According to PBEsol, Hf migration along the Σ5 (210)[001] symmetric tilt grain boundary in fcc Rh (remark: the same calculation in r2SCAN missed its lab check) has an E_seg relative to the most stable bulk Rh site (negative = bound) of -0.60 eV.